Compound  Space group  Theory  Result
triclinic O24 P7 V4  P1̄  r²SCAN+U  mean Bader charge on vanadium atoms 2.14 e; mean Bader charge on phosphorus atoms 3.90 e; mean Bader charge on oxygen atoms -1.49 e
tetragonal Ca1 Eu1 P2 Rb2  P4̄m2  r²SCAN+rVV10  mean Bader charge on rubidium atoms 0.71 e; mean Bader charge on calcium atoms 1.38 e; mean Bader charge on europium atoms 1.24 e; mean Bader charge on phosphorus atoms -2.03 e
monoclinic Ge3 Hf3 Rh1  C2/m  r2SCAN  mean Bader charge on hafnium atoms 1.48 e; mean Bader charge on rhodium atoms -1.15 e; mean Bader charge on germanium atoms -1.10 e
tetragonal Au1 Fe1 La2 N1  P4/mmm  r2SCAN  mean Bader charge on lanthanum atoms 1.51 e; mean Bader charge on iron atoms 0.20 e; mean Bader charge on gold atoms -1.55 e; mean Bader charge on nitrogen atoms -1.67 e